hexagonal nickel nitride, (11-20) facet, 6.9 Å thick / PBE / avg. NN distance rNN 1.845 Å / slab thickness between the outermost nuclei 5.804 Å / minimum interatomic distance 1.789 Å
rocksalt barium telluride in Fm-3m, (110) facet, 9.8 Å thick / PBEsol / avg. NN distance rNN 3.353 Å / slab thickness between the outermost nuclei 7.334 Å / minimum interatomic distance 3.333 Å
CoRh in R-3m, (11-20) facet, 5.2 Å thick / PBEsol / avg. NN distance rNN 2.447 Å / slab thickness between the outermost nuclei 3.847 Å / minimum interatomic distance 2.413 Å
CoPRe in Pnma, (001) facet, 10.1 Å thick / PBE / avg. NN distance rNN 2.220 Å / slab thickness between the outermost nuclei 8.690 Å / minimum interatomic distance 2.121 Å